formula, system, functional, remark, result
Cu in place of one Ru atom 4.2 Å below the Ru(0001) surface, -, RPBE on rescaled rev-vdW-DF2 geometries, the same calculation in rev-vdW-DF2 missed its lab check on pure metals, "substitution energy (Cu taken from solid Cu, Ru returned to solid Ru) 0.78 eV"
Ni/Si-terminated NiSi(111) slab with Nb substituted for one of its top-layer Si atoms, b < a < c setting, r2SCAN+rVV10 on rescaled rev-vdW-DF2 geometries, the same calculation in rev-vdW-DF2 missed its lab check on pure metals, "substitution energy (Nb taken from solid Nb, Si returned to solid Si) 1.18 eV; segregation energy (from the like site 4.9 Å deep, negative if this site is favored) -0.48 eV"
germanium incorporated at one Si lattice site 1.9 Å beneath the PtSi(011) surface (Si-terminated), b < a < c setting, r2SCAN+rVV10 on rescaled rev-vdW-DF2 geometries, the same calculation in rev-vdW-DF2 missed its lab check on pure metals, "substitution energy (Ge taken from solid Ge, Si returned to solid Si) 0.51 eV; segregation energy (from the like site 5.1 Å deep, negative if this site is favored) 0.04 eV"
Al/Ni-terminated NiAl(110) with one Ni atom 0.2 Å below the surface replaced by W, -, rev-vdW-DF2, this method missed its lab check on pure metals, "substitution energy (W taken from solid W, Ni returned to ferromagnetic solid Ni) 2.51 eV; segregation energy (from the like site 4.2 Å deep, negative if this site is favored) 0.07 eV"
substitutional O at the Zr site 4.6 Å below the Si-terminated ZrSi₂(021) surface, "axes c < a < b, O relaxes off the site", RPBE on rescaled rev-vdW-DF2 geometries, the same calculation in rev-vdW-DF2 missed its lab check on pure metals, "substitution energy (O taken from gaseous H2O minus H2, Zr returned to solid Zr) 4.48 eV"
Si in place of one Ti atom 4.7 Å below the Si-terminated C54-TiSi2(111) surface, axes a < b < c, r2SCAN+rVV10 on rescaled rev-vdW-DF2 geometries, the same calculation in rev-vdW-DF2 missed its lab check on pure metals; the clean surface is partly reconstructed, "substitution energy (Si taken from solid Si, Ti returned to solid Ti) 4.44 eV"
substitutional Br at the Mo site 4.1 Å below the Si-terminated Mo₃Si(110) surface, -, r2SCAN+rVV10 on rescaled rev-vdW-DF2 geometries, the same calculation in rev-vdW-DF2 missed its lab check on pure metals, "substitution energy (Br taken from gaseous HBr minus ½ H2, Mo returned to solid Mo) 5.10 eV"
Mo in place of one Ta atom 3.3 Å below the Si-terminated TaSi2(10-12) surface, -, BEEF-vdW on rescaled rev-vdW-DF2 geometries, the same calculation in rev-vdW-DF2 missed its lab check on pure metals, "substitution energy (Mo taken from solid Mo, Ta returned to solid Ta) 0.11 eV; segregation energy (from the like site 4.2 Å deep, negative if this site is favored) -0.04 eV"
substitutional B at a site 0.7 Å below the Mo(111) surface, -, r2SCAN+rVV10 on rescaled rev-vdW-DF2 geometries, the same calculation in rev-vdW-DF2 missed its lab check on pure metals, "substitution energy (B taken from gaseous BH3 minus 3/2 H2, Mo returned to solid Mo) -0.57 eV; segregation energy (from the like site 5.2 Å deep, negative if this site is favored) -1.98 eV"
carbon incorporated at one Si lattice site 2.7 Å beneath the IrSi(011) surface (Si-terminated), "carbon atom shifts off its nominal site on relaxing, crystal axes b < a < c", RPBE on rescaled rev-vdW-DF2 geometries, the same calculation in rev-vdW-DF2 missed its lab check on pure metals, "substitution energy (C taken from gaseous CH4 minus 2 H2, Si returned to solid Si) 4.68 eV; segregation energy (from the like site 4.5 Å deep, negative if this site is favored) -0.67 eV"
C in place of one Ta atom 3.7 Å below the N-terminated ε-TaN(10-11) surface, C relaxes off the site, r2SCAN+rVV10 on rescaled rev-vdW-DF2 geometries, "the same calculation in rev-vdW-DF2 missed its lab check on pure metals; metastable, as a structure with a displaced host atom lies over 1 eV lower", "substitution energy (C taken from gaseous CH4 minus 2 H2, Ta returned to solid Ta) 8.94 eV"
Si-terminated NbSi₂(101̄2) slab with one As atom substituted for Si in its uppermost atomic plane, -, rev-vdW-DF2, this method missed its lab check on pure metals, "substitution energy (As taken from gaseous AsH3 minus 3/2 H2, Si returned to solid Si) -1.65 eV; segregation energy (from the like site 4.1 Å deep, negative if this site is favored) -1.08 eV"
titanium incorporated at one Si lattice site 3.0 Å beneath the NiSi₂(111) surface (Si-terminated), -, r2SCAN+rVV10 on rescaled rev-vdW-DF2 geometries, the same calculation in rev-vdW-DF2 missed its lab check on pure metals, "substitution energy (Ti taken from solid Ti, Si returned to solid Si) -0.70 eV; segregation energy (from the like site 4.6 Å deep, negative if this site is favored) -0.23 eV"
substitutional Zn at the Al site 2.1 Å below the Al/Co-terminated CoAl(110) surface, -, r2SCAN+rVV10 on rescaled rev-vdW-DF2 geometries, "the same calculation in rev-vdW-DF2 missed its lab check on pure metals; the slab may have a lower magnetic state; run without spin, though it may be magnetic", "substitution energy (Zn taken from solid Zn, Al returned to solid Al) 1.37 eV; segregation energy (from the like site 4.1 Å deep, negative if this site is favored) 0.09 eV"
C in place of one Si atom in the top plane of the Si-terminated MnP-type RhSi(011) surface, b < a < c setting, BEEF-vdW on rescaled rev-vdW-DF2 geometries, the same calculation in rev-vdW-DF2 missed its lab check on pure metals, "substitution energy (C taken from gaseous CH4 minus 2 H2, Si returned to solid Si) 4.15 eV; segregation energy (from the like site 4.2 Å deep, negative if this site is favored) -0.90 eV"
Ni in place of one W atom 1.2 Å below the Si-terminated tetragonal WSi2(112) surface, -, rev-vdW-DF2, this method missed its lab check on pure metals, "substitution energy (Ni taken from ferromagnetic solid Ni, W returned to solid W) 0.64 eV; segregation energy (from the like site 5.1 Å deep, negative if this site is favored) -0.69 eV"
substitutional Hf at a site 1.8 Å below the Ir(100) surface, -, r2SCAN+rVV10 on rescaled rev-vdW-DF2 geometries, "the same calculation in rev-vdW-DF2 missed its lab check on pure metals; the real surface reconstructs, unlike this one", "substitution energy (Hf taken from solid Hf, Ir returned to solid Ir) -2.92 eV; segregation energy (from the like site 3.8 Å deep, negative if this site is favored) -0.49 eV"
substitutional In at the Ru site 1.3 Å below the Al-terminated RuAl(100) surface, -, BEEF-vdW on rescaled rev-vdW-DF2 geometries, the same calculation in rev-vdW-DF2 missed its lab check on pure metals, "substitution energy (In taken from gaseous InH3 minus 3/2 H2, Ru returned to solid Ru) 0.41 eV; segregation energy (from the like site 4.3 Å deep, negative if this site is favored) 1.17 eV"
Br-doped stepped Rh(211) (one dopant atom on the Rh site 4.5 Å below the surface), -, r2SCAN+rVV10 on rescaled rev-vdW-DF2 geometries, the same calculation in rev-vdW-DF2 missed its lab check on pure metals; the slab may have a lower magnetic state, "substitution energy (Br taken from gaseous HBr minus ½ H2, Rh returned to solid Rh) 3.51 eV"
zirconium incorporated at one Si lattice site 1.5 Å beneath the CoSi₂(111) surface (Si-terminated), -, r2SCAN+rVV10 on rescaled rev-vdW-DF2 geometries, the same calculation in rev-vdW-DF2 missed its lab check on pure metals; the thin clean slab is slightly more stable with its upper planes slid, "substitution energy (Zr taken from solid Zr, Si returned to solid Si) 0.64 eV; segregation energy (from the like site 6.1 Å deep, negative if this site is favored) -0.11 eV"
substitutional Ge at a site 2.4 Å below the Al(111) surface, -, RPBE on rescaled rev-vdW-DF2 geometries, the same calculation in rev-vdW-DF2 missed its lab check on pure metals, "substitution energy (Ge taken from solid Ge, Al returned to solid Al) 0.39 eV; segregation energy (from the like site 4.7 Å deep, negative if this site is favored) -0.05 eV"
substitutional As at the Si site 2.1 Å below the Sc-terminated ScSi(010) surface, axes c < a < b, rev-vdW-DF2, this method missed its lab check on pure metals, "substitution energy (As taken from gaseous AsH3 minus 3/2 H2, Si returned to solid Si) -1.14 eV; segregation energy (from the like site 5.4 Å deep, negative if this site is favored) -0.01 eV"
Sb in place of one N atom in the top plane of the TiN(100) surface, structural relaxation displaces antimony from the site, BEEF-vdW on rescaled rev-vdW-DF2 geometries, the same calculation in rev-vdW-DF2 missed its lab check on pure metals, "substitution energy (Sb taken from gaseous SbH3 minus 3/2 H2, N returned to gaseous NH3 minus 3/2 H2) -0.78 eV"
substitutional F at a site 1.8 Å below the Cu(100) surface, -, r2SCAN+rVV10 on rescaled rev-vdW-DF2 geometries, "the same calculation in rev-vdW-DF2 missed its lab check on pure metals; metastable, as the impurity lies over 1 eV lower away from the site", "substitution energy (F taken from gaseous HF minus ½ H2, Cu returned to solid Cu) 1.84 eV; segregation energy (from the like site 5.4 Å deep, negative if this site is favored) -0.04 eV"